- Fe2Mo3O12 in Pbcn: r2SCAN+U mass density 3.49 g cm⁻³, formation energy ΔEcp relative to the most competing phases -12 meV per atom
- V-Mo-Cr compound V8MoCr2 in C2/m, No. 12: DFT-r2SCAN mean atomic volume 13.1 Å^3/atom
- NiTiTeO6 in R3, No. 146: the RPA on the spins' coupling (on r2SCAN+U's orbitals) E_AFM − EFM (RPA) 0.0 meV per magnetic atom
- LiSb3O4Cl2 in Amm2, No. 38: r2SCANh ΔEf -1.47 eV/atom
- Nb5B6 (niobium boride) in Cmmm, No. 65: DFT-r2SCAN ΔEf -0.84 eV/atom
- Ti-Co-Bi compound TiCoBi in F-43m, No. 216: DFT-r2SCAN K0 136 GPa
- Li2PbO3 (lithium lead oxide) in C2/c, No. 15: DFT-r2SCAN mean atomic volume 10.7 Å^3/atom
- AgCuGa2Te2Se2 in C2, No. 5: r2SCAN+rVV10 net magnetization 0.00 μB/atom